DFT results

According to r2SCAN+rVV10, the reaction Si-O + CH3OH → Si-OCH3 + H-O of one molecule with one Si-O bond in vitreous La2Si2O7 (at one 1.64 Å bond picked as typical, with the attacked Si bonded to 4 O, and the leaving O to 1 Si and 2 La at angles of 95° and 118° to the bond) (remark: this method missed its lab check on reaction energies; a learned potential made the glass; other bonds change too; the search is unsure in glasses with a metal; the molecule splits at another bond first) has a reaction Gibbs energy at 25 °C and 1 bar partial pressure of each gas of 2.47 eV, a reaction Gibbs energy at 400 °C and 1 bar partial pressure of each gas of 3.26 eV and a reaction Gibbs energy at 900 °C and 1 bar partial pressure of each gas of 4.26 eV.